An O atom (bonded to 4 In and 1 Ga; 3.07 Å from the defect) at an O vacancy (charge 0; the missing O was bonded to 4 In; nearest metals In at 1.9 Å, In at 2.1 Å, In at 2.2 Å, In at 2.6 Å and In at 3.6 Å) in amorphous oxide of In and Ga in the atomic ratio 2:1 was studied in r²SCAN (remark: not checked against measurements; a learned potential made the glass; it may ionize in a larger cell; with the core hole its sign may differ), where its initial-state O 1s binding-energy shift (relative to its element's mean in the defect-free film) equals 0.03 eV and its initial-state O 1s binding-energy shift (relative to the same atom without the defect) equals 0.06 eV.
An ordered monolayer of the alcohol C4H10O (R-OH → RO* + ½ H2, R = butyl) on adsorbate-free Cu(111) surface (coverage 5.21 molecules nm⁻², 2 per surface cell) was studied in BEEF-vdW on rev-vdW-DF2 geometries (remark: not checked against measurements), where its reaction energy per molecule (from the uncoated surface and the gas, negative if favourable) equals -0.07 eV and its work function of the uncoated surface equals 4.99 eV.
Within r²SCAN+rVV10, octafluorocyclobutane adsorbed on bare amorphous InGaZnO4 (0.86 intact molecules per nm²) (remark: one small patch, and a learned potential made the glass) is found to have a net Bader charge on the adsorbate of -0.07 e and a vacuum level shift on adsorption of -0.20 eV.
Within r²SCAN on r²SCAN+rVV10 geometries, a vacuum-separated Hf0.5Zr0.5O2 (001) slab containing 6 cation layers and constructed from the monoclinic structure (space group P21/c) (alternating Hf and Zr planes, 4 H2O adsorbed per 27 Å² cell on each surface) (remark: not checked against measurements) is found to have an energy relative to the bulk monoclinic (P21/c) phase and free H2O at 0 K of -246.7 meV per cation and an energy of the crystal that it was cut from relative to the bulk monoclinic (P21/c) phase of 0.3 meV per cation.
Within r²SCAN, a Si dangling bond (backed by two Si and one O) with P in place of the Si near the interface of HfO2/SiO2 on Si(001) (0.6 Å inside the Si from interface 1, where its top (001) surface meets SiO2) (remark: one site in one model; shallow levels aren't counted) is found to have a stable charge across the gap of Si of 0.00 e.
Interstitial Cu at the inversion domain boundary of the type IDB* on (10-10) in InN in P63mc (charge +1) was studied in r²SCAN, where its Bader charge of Cu (on the lowest site in the fault) equals 0.41 e, its distance from Cu to its nearest atom (on the lowest site in the fault) equals 1.912 Å, its Bader charge of Cu (far from the fault) equals 0.40 e and its distance from Cu to its nearest atom (far from the fault) equals 2.067 Å.
Within r²SCAN, the In–C complex (In_Si–C_i) in diamond cubic Si in Fd-3m (charge -1, Cs symmetry, local vibrational mode: the highest of 3) is found to have a harmonic wavenumber of 1103 cm-1, a harmonic wavenumber (64-site cell, one k-point) of 1114 cm-1 and a harmonic wavenumber (¹³C in place of ¹²C at the defect's C) of 1067 cm-1.
Within rev-vdW-DF2//r²SCAN+rVV10, the etch step (*N)2SiF2 + H2O(g) → (*N)SiF2(OH) + *NH (H2O breaking the Si-N back bond; once the site has reacted with 1 HF; the site also has a dative bond to *NH) on amorphous Si3N4 with 4.3 NH2 and 4.3 NH per nm² (at the Si that starts bonded to F at 1.64, F at 1.68, N at 1.86, N at 1.96 and N at 1.97 Å, whose 1.96 Å bond breaks, 1.16 nm² cell) (remark: not checked against measurements; one patch of a glass that a learned potential made; one site of one small amorphous model; the surface is metastable, as it has a lower form) is found to have an adsorption energy before reaction (negative if bound) of -0.70 eV.
Al substituting for Ni at the (110) twin boundary in MnP-type NiSi (substituting on the most open Ni site, one solute atom per 0.68 nm²) was studied in r²SCAN (remark: not checked against measurements), where its segregation energy from a substitutional site in bulk NiSi (negative if bound) equals -0.66 eV.
the gas-phase reaction GaMe2(NHEt) → GaHMe2 + HN=CHMe was studied in ωB97M-V//PBE0-D3(BJ) (remark: not checked against measurements), where its reaction enthalpy at 298 K equals 135.6 kJ/mol, its Gibbs energy of reaction at 298 K and 1 bar equals 88 kJ/mol, its Gibbs energy of reaction at 500 K and 1 bar equals 54 kJ/mol and its Gibbs energy of reaction at 700 K and 1 bar equals 20 kJ/mol.
Within rev-vdW-DF2//r²SCAN+rVV10, the etch step *Hf + *OH + HCl(g) → *Hf-Cl + H2O(g) (HCl turning OH into H2O) on hydroxylated monoclinic HfO2(-111) with 2.3×10¹⁴ terminal and 2.3×10¹⁴ bridging OH/cm² (1.31 nm² surface cell) (remark: not checked against measurements; other bonds change too) is found to have a reaction energy (from the separated reactants to the separated products) of 1.58 eV and a reaction energy (from the separated reactants to the adsorbed products, before desorption) of -1.21 eV.
atomic H adsorbed on Ir(111) precovered with 11.6 F per nm² (1.03 nm² cell) was studied in RPBE//rev-vdW-DF2 (remark: the same calculation in rev-vdW-DF2 missed its lab check on clean surfaces), where its formation energy (against H2(g)) equals -0.28 eV and its change in adsorption energy from the clean surface (positive if weaker) equals 0.10 eV.